Computed values

| Compound | System | Method | Remark | Result |
|---|---|---|---|---|
| H interstitial in amorphous InGaZnO4 | 168-atom sample no. 1 | HSE06 + transition-state theory with r2SCAN prefactors | a learned potential made the glass; the activation energy is too high, to judge by measurements; the highest saddle's energy is only estimated | activation energy of the defect's diffusivity at charge +1, 100 to 400 °C 1.35 eV; log10 of the diffusion pre-exponential factor D_0 in cm²/s, charge state +1, 100 to 400 °C -0.1 |
| an O vacancy in amorphous In-Ga-Zn oxide (In:Ga:Zn = 1:1:4) | 156-atom sample no. 5 | HSE06 + transition-state theory with r2SCAN prefactors | a learned potential made the glass; not checked against measurements; corrected for the glass's own relaxation | activation energy of the defect's diffusivity at charge +2, 100 to 400 °C 1.39 eV; log10 of the diffusion pre-exponential factor D_0 in cm²/s, charge state +2, 100 to 400 °C -1.3 |